First-principles data

With r2SCAN meta-GGA, we obtain for Pd₂Pt₉Au [P4/mmm, tetragonal] a volume per atom of 15.4 Å^3/atom. With r2SCAN meta-GGA, we obtain for TlSrF₅ [C2/c, monoclinic] a volume per atom of 13.4 Å^3/atom.